DFT results

* Ge3Si [P-4m2]: GFN1-xTB (tight binding) shear modulus (Hill average) 35.83 GPa, Young's modulus (Hill average) 92.29 GPa, elastic constant C11 124.9 GPa, elastic constant C12 38.57 GPa, elastic constant C13 54.47 GPa, elastic constant C33 107.6 GPa
* hexagonal In₂GaAlO₆ [P6̄m2]: PBE+D3 calculated smallest direct gap 2.186 eV